DFT results

[transition-state theory on optB88-vdW//r2SCAN+rVV10 (no better than guessing on published processes)] bare TiN(100) versus amorphous SiO2 with 4.1 OH per nm², initial uptake of tetrakis(dimethylamido)molybdenum after the inhibitor aniline (100 Pa; a layer with a one-molecule gap in each cell wherever it stays), precursor at 10 Pa (remark: r2SCAN+rVV10 missed its lab check on sticking probabilities; first steps on ideal surfaces, not a film's selectivity; one patch of a glass that a learned potential made; the slab has a lower form; this approach missed its lab check on selectivity; uptake on SiO2 may be too high; uptake on TiN(100) is rough): log10(rate on TiN(100) / rate on SiO2) at 150 °C = -19.9, log10(rate on TiN(100) / rate on SiO2) at 250 °C = -18.1, log10(rate on TiN(100) / rate on SiO2) at 350 °C = -16.9